DFT results

When TiCu2Ag2S4 (I-42m) is calculated with DFT (r2SCAN), the electron band mass is 1.90 mₑ.
We ran DFT (r2SCAN) on BiMg2ScO6 (R3) and found that its electron band mass is 0.65 mₑ.
We ran r²SCAN+rVV10 on ZrAg4Se4 (I-42m) and found that its electron band mass is 0.35 mₑ.
When V2Sr3H2O5 (Immm) is calculated with DFT (r2SCAN), the electron band mass is 1.70 mₑ.
When Ga2InCl7 (Pna21) is calculated with r²SCAN+rVV10, the electron band mass is 2.90 mₑ.
We ran DFT (r2SCAN) on ScNa2F5 (Cmcm) and found that its electron band mass is 5.70 mₑ.
We ran r²SCAN+rVV10 on Rb2PtPo2 (Immm) and found that its electron band mass is 0.38 mₑ.
We ran DFT (r2SCAN) on copper difluoride (C2/m) and found that its electron band mass is 5.00 mₑ.
When Ag2B2Se3S (C2) is calculated with DFT (r2SCAN), the electron band mass is 0.33 mₑ.
We ran r²SCAN+U on Li4HfVO6 (C2) and found that its electron band mass is 11.00 mₑ.
When Gd2GeO5 (C2/c) is calculated with DFT (r2SCAN), the electron band mass is 0.58 mₑ.
We ran r²SCAN+U+rVV10 on VAg3Cl7 (Cm) and found that its electron band mass is 4.60 mₑ.